First-principles data

amorphous HfO2 surface bearing 6.7 OH groups per nm², tetrakis(dimethylamido)hafnium adsorbed on a full inhibitor layer of 3-hexyne (bound by hexyne + H* → C6H11*; 2.5 per nm²), 1.19 nm² cell by transition-state theory on HSE06-D3(BJ)//r2SCAN+rVV10 (remark: not checked against measurements; one patch of a glass that a learned potential made; with estimated vibrations) => Arrhenius Ea for molecular desorption at 250 °C 0.67 eV, decadic logarithm of the molecular desorption rate constant in s⁻¹ at 150 °C 11.1, decadic logarithm of the molecular desorption rate constant in s⁻¹ at 250 °C 12.6
clean TiN(100) surface, MoCl5 adsorbed on a full inhibitor layer of trichloro(propyl)silane (bound by Si(nPr)Cl3 → SiC3H7Cl2* + Cl*; 1.7 per nm²), less one molecule per cell,, 1.78 nm² cell by transition-state theory on rev-vdW-DF2//r2SCAN+rVV10 (remark: not checked against measurements; its electronic state is in doubt; with estimated vibrations) => Arrhenius Ea for molecular desorption at 400 °C 4.95 eV, decadic logarithm of the molecular desorption rate constant in s⁻¹ at 250 °C -28.5, decadic logarithm of the molecular desorption rate constant in s⁻¹ at 400 °C -17.8, decadic logarithm of the molecular desorption rate constant in s⁻¹ at 550 °C -11.1
amorphous Ta2O5 surface bearing 4.7 OH groups per nm², HfCl4 adsorbed on a full inhibitor layer of aniline (bound by aniline + OH* → C6H6N* + H2O; 3.9 per nm²), less one molecule per cell,, 1.27 nm² cell by transition-state theory on HSE06-D3(BJ)//r2SCAN+rVV10 (remark: not checked against measurements; one patch of a glass that a learned potential made; the slab has a lower form; with estimated vibrations) => Arrhenius Ea for molecular desorption at 250 °C 1.25 eV, decadic logarithm of the molecular desorption rate constant in s⁻¹ at 150 °C 2.8, decadic logarithm of the molecular desorption rate constant in s⁻¹ at 250 °C 5.7, decadic logarithm of the molecular desorption rate constant in s⁻¹ at 350 °C 7.6
wurtzite-phase ZnO(0001) hydroxylated to a coverage of 5.6 bridge-bonded OH per nm², tetrakis(dimethylamido)hafnium adsorbed, 1.08 nm² cell by transition-state theory on r2SCAN+rVV10 (remark: not checked against measurements; includes a rearrangement of the surface; the polar slab has an unscreened field) => Arrhenius Ea for molecular desorption at 250 °C 3.42 eV, log10 of the prefactor of molecular desorption in s⁻¹ at 250 °C 23.8, decadic logarithm of the molecular desorption rate constant in s⁻¹ at 150 °C -17.0, decadic logarithm of the molecular desorption rate constant in s⁻¹ at 250 °C -9.1, decadic logarithm of the molecular desorption rate constant in s⁻¹ at 350 °C -3.9, decadic logarithm of the molecular desorption rate constant in s⁻¹ at 450 °C -0.1
amorphous SiO2 surface bearing 4.1 OH groups per nm², (dimethylamino)trimethylsilane adsorbed, 1.45 nm² cell by transition-state theory on optB88-vdW//r2SCAN+rVV10 (remark: not checked against measurements; one patch of a glass that a learned potential made; the slab has a lower form) => Arrhenius Ea for molecular desorption at 250 °C 1.21 eV, decadic logarithm of the molecular desorption rate constant in s⁻¹ at 150 °C 4.0, decadic logarithm of the molecular desorption rate constant in s⁻¹ at 250 °C 6.7, decadic logarithm of the molecular desorption rate constant in s⁻¹ at 350 °C 8.6, decadic logarithm of the molecular desorption rate constant in s⁻¹ at 450 °C 9.9
bare ruthenium(0001), (cyclopentadienyl)tris(dimethylamido)hafnium adsorbed on a full inhibitor layer of pivalic acid (bound by tBuCOOH → C5H9O2* + ½ H2; 3.8 per nm²), less one molecule per cell,, 1.57 nm² cell by transition-state theory on optB88-vdW//r2SCAN+rVV10 (remark: not checked against measurements; with estimated vibrations) => Arrhenius Ea for molecular desorption at 250 °C 0.84 eV, decadic logarithm of the molecular desorption rate constant in s⁻¹ at 150 °C 9.1, decadic logarithm of the molecular desorption rate constant in s⁻¹ at 250 °C 11.0, decadic logarithm of the molecular desorption rate constant in s⁻¹ at 350 °C 12.3
amorphous Si3N4 with surface densities of 4.3 NH2 and 4.3 NH per nm², methoxo(methyl)bis(methylcyclopentadienyl)hafnium adsorbed on a full inhibitor layer of acetylacetone (enol) (bound by Hacac + NH2* → C5H7O2* + NH3; 3.4 per nm²), less one molecule per cell,, 1.16 nm² cell by transition-state theory on HSE06-D3(BJ)//r2SCAN+rVV10 (remark: not checked against measurements; one patch of a glass that a learned potential made; the slab has a lower form; with estimated vibrations) => Arrhenius Ea for molecular desorption at 250 °C 0.83 eV, decadic logarithm of the molecular desorption rate constant in s⁻¹ at 150 °C 8.9, decadic logarithm of the molecular desorption rate constant in s⁻¹ at 250 °C 10.8, decadic logarithm of the molecular desorption rate constant in s⁻¹ at 350 °C 12.0
bare cobalt(0001), (cyclopentadienyl)tris(dimethylamido)hafnium adsorbed, 0.84 nm² cell by transition-state theory on optB88-vdW//r2SCAN+rVV10 (remark: not checked against measurements; crowded by its periodic images) => Arrhenius Ea for molecular desorption at 250 °C 1.58 eV, decadic logarithm of the molecular desorption rate constant in s⁻¹ at 150 °C 3.7, decadic logarithm of the molecular desorption rate constant in s⁻¹ at 250 °C 7.3, decadic logarithm of the molecular desorption rate constant in s⁻¹ at 350 °C 9.8, decadic logarithm of the molecular desorption rate constant in s⁻¹ at 450 °C 11.5
bare tungsten(110), (cyclopentadienyl)tris(dimethylamido)hafnium adsorbed on a full inhibitor layer of N,N-dimethylaniline (bound by PhNMe2 → C8H10N* + ½ H2; 2.0 per nm²), 1.48 nm² cell by transition-state theory on rev-vdW-DF2//r2SCAN+rVV10 (remark: not checked against measurements; with estimated vibrations) => Arrhenius Ea for molecular desorption at 250 °C 0.70 eV, decadic logarithm of the molecular desorption rate constant in s⁻¹ at 150 °C 10.7, decadic logarithm of the molecular desorption rate constant in s⁻¹ at 250 °C 12.4
amorphous Al2O3 with 7.2 OH per nm², dimethylbis(methylcyclopentadienyl)hafnium adsorbed, 2.22 nm² cell by transition-state theory on rev-vdW-DF2//r2SCAN+rVV10 (remark: not checked against measurements; includes a surface proton's move; one patch of a glass that a learned potential made; the slab has a lower form) => Arrhenius Ea for molecular desorption at 250 °C 0.81 eV, decadic logarithm of the molecular desorption rate constant in s⁻¹ at 150 °C 8.3, decadic logarithm of the molecular desorption rate constant in s⁻¹ at 250 °C 10.2, decadic logarithm of the molecular desorption rate constant in s⁻¹ at 350 °C 11.4, decadic logarithm of the molecular desorption rate constant in s⁻¹ at 450 °C 12.3
bare Cu(111), methanesulfonic acid adsorbed, 0.88 nm² cell by transition-state theory on optB88-vdW//r2SCAN+rVV10 (remark: not checked against measurements) => Arrhenius Ea for molecular desorption at 250 °C 0.52 eV, decadic logarithm of the molecular desorption rate constant in s⁻¹ at 150 °C 10.4, decadic logarithm of the molecular desorption rate constant in s⁻¹ at 250 °C 11.6, decadic logarithm of the molecular desorption rate constant in s⁻¹ at 350 °C 12.4, decadic logarithm of the molecular desorption rate constant in s⁻¹ at 450 °C 12.9
bare molybdenum(110), MoO2Cl2 adsorbed on a full inhibitor layer of benzotriazole (bound by benzotriazole → C6H5N3*; 2.0 per nm²), less one molecule per cell,, 1.54 nm² cell by transition-state theory on r2SCAN+rVV10 (remark: not checked against measurements; with estimated vibrations) => Arrhenius Ea for molecular desorption at 400 °C 4.86 eV, log10 of the prefactor of molecular desorption in s⁻¹ at 400 °C 18.2, decadic logarithm of the molecular desorption rate constant in s⁻¹ at 250 °C -28.7, decadic logarithm of the molecular desorption rate constant in s⁻¹ at 400 °C -18.2, decadic logarithm of the molecular desorption rate constant in s⁻¹ at 550 °C -11.6
amorphous TiO2 with 4.1 OH per nm², carrying the product of Ru(dmbd)(CO)3 → Ru(dmbd)(CO)2* + CO, H2 adsorbed, 1.46 nm² cell by transition-state theory on rev-vdW-DF2//r2SCAN+rVV10 (remark: not checked against measurements; one patch of a glass that a learned potential made) => Arrhenius Ea for molecular desorption at 250 °C 0.09 eV, decadic logarithm of the molecular desorption rate constant in s⁻¹ at 150 °C 12.4, decadic logarithm of the molecular desorption rate constant in s⁻¹ at 250 °C 12.6, decadic logarithm of the molecular desorption rate constant in s⁻¹ at 350 °C 12.8, decadic logarithm of the molecular desorption rate constant in s⁻¹ at 450 °C 12.8
bare platinum(111), dicarbonyl(cyclopentadienyl)(ethyl)ruthenium adsorbed, 1.07 nm² cell by transition-state theory on optB88-vdW//r2SCAN+rVV10 (remark: not checked against measurements; its electronic state is in doubt) => Arrhenius Ea for molecular desorption at 250 °C 2.11 eV, decadic logarithm of the molecular desorption rate constant in s⁻¹ at 150 °C -5.8, decadic logarithm of the molecular desorption rate constant in s⁻¹ at 250 °C -0.9, decadic logarithm of the molecular desorption rate constant in s⁻¹ at 350 °C 2.3, decadic logarithm of the molecular desorption rate constant in s⁻¹ at 450 °C 4.6
bare TiSi2(001) in the C54 phase, HfCl4 adsorbed on a full inhibitor layer of butanal (bound by butanal → C4H7O* + H*; 3.8 per nm²), 1.57 nm² cell by transition-state theory on r2SCAN+rVV10 (remark: not checked against measurements; the inhibitors move aside, over an unknown barrier; the slab has a lower form; with estimated vibrations) => Arrhenius Ea for molecular desorption at 250 °C 1.46 eV, log10 of the prefactor of molecular desorption in s⁻¹ at 250 °C 17.6, decadic logarithm of the molecular desorption rate constant in s⁻¹ at 150 °C 0.3, decadic logarithm of the molecular desorption rate constant in s⁻¹ at 250 °C 3.6, decadic logarithm of the molecular desorption rate constant in s⁻¹ at 350 °C 5.8